Computed values

PBEsol run on ordered Hf0.125Zr0.875N in C2/m, No. 12, biaxially strained by -0.75% in the (001) plane finished: calculated energy gap = 0.0 eV
PBEsol run on PtTiCa2O6 in C2/m, No. 12, biaxially strained by +0.5% in the (010) plane finished: cell volume per atom = 11 A^3/atom
PBE+D4 run on MgSiN2 in R3m finished: calculated energy gap = 1.6 eV; vs measured: MgSiN2 (Pna21): band gap = 5.6 eV (X-ray emission and absorption)
r2SCAN+SOC run on W5Hf2N7 in C2/m, No. 12 finished: near-Fermi-level density of states (DOS, window half-width ≈ 0.4 eV) = 0.349 states/eV per atom
rev-vdW-DF2 run on CuGe2SnO5 in P3m1, +0.5% biaxial strain in the (0001) plane finished: cell volume per atom = 15 A^3/atom
PBEsol run on Cu2Ca3O4Cl2 in I4/mmm, No. 139, biaxially strained by +1% in the (001) plane (remark: doubtful) finished: near-Fermi-level density of states (DOS, window half-width ≈ 0.4 eV) = 0.155 states/eV per atom
GFN1-xTB (tight binding) run on ordered W0.25Mo0.75S2 in Imm2, No. 44 finished: average electron effective mass = 0.84 m_0
AM05 run on ordered Cd0.5Zn0.5S in P3m1, No. 156, uniaxial [0001] strain of +1% finished: calculated energy gap = 1.5 eV
MACE-MPA-0 (machine-learned potential) run on Mg2PbSbBr3 in P4/mmm, at 2 GPa finished: cell volume per atom = 29 A^3/atom
SevenNet-l3i5 (machine-learned potential) run on PbTiN2 in R-3m finished: E_form = -0.4 eV/atom
WC run on ordered MgS0.5Se0.5 in P-4m2, No. 115 finished: calculated minimum vertical band gap = 2.687 eV
PBEsol run on rock salt PbTe (remark: doubtful) finished: mean clamped-ion dielectric constant = 31.37, orientationally averaged refractive index in the long-wavelength limit = 5.601; vs measured: electronic permittivity = 32, refractive index = 5.7 (infrared)
PBE run on TiSSe, free-standing 2D crystal finished: average nearest-neighbor distance = 2.470 Å, geometric thickness (center to center of the outermost atoms) = 2.967 Å, lattice parameter a = 3.476 Å, average distance from the Ti site to its 6 nearest neighbors = 2.498 Å
PBE run on CuAu-ordered Ga0.5Al0.5N, biaxially strained by -0.5% in the (110) plane finished: static εr = 10
PBEsol run on WHf4C5 in R-3m, No. 166, biaxially strained by +0.5% in the (0001) plane finished: near-Fermi-level density of states (DOS, window half-width ≈ 0.2 eV) = 0.206 states/eV per atom, total energy per atom referenced to zero strain = 1.071 meV per atom, mean in-plane stress σ∥ (positive = tensile) = 2.764 GPa
PET-OMAD-S (machine-learned potential) run on Zr2Ba2N3F3 in P4mm, No. 99, biaxially strained by -1.5% in the (001) plane finished: total energy per atom referenced to zero strain = 5.142 meV per atom, mean in-plane stress σ∥ (positive = tensile) = -3.140 GPa